LiZnGaO3 [P21]
functional: a calculation of effective masses (r2SCAN on HSE06's structure, without spin-orbit coupling)
energy separation between the CBM and the opposite-spin conduction band edge: 0.00 eV
energy separation to the next conduction band at the CBM: 4.21 eV
smallest energy separation to the next band among states near the valence band maximum: 0.00 eV
m_h* along the lightest direction: 2.48 mₑ
maximum eigenvalue of the hole effective-mass tensor: 4.54 mₑ
splitting between the spin-up and spin-down valence band maxima: 0.00 eV

Ga3BN4 [Cm]
functional: a calculation of effective masses (r2SCAN on HSE06's structure, without spin-orbit coupling)
energy separation between the CBM and the opposite-spin conduction band edge: 0.00 eV
energy separation to the next conduction band at the CBM: 1.49 eV
smallest energy separation to the next band among states near the valence band maximum: 0.13 eV
m_h* along the lightest direction: 0.35 mₑ
maximum eigenvalue of the hole effective-mass tensor: 2.33 mₑ
splitting between the spin-up and spin-down valence band maxima: 0.00 eV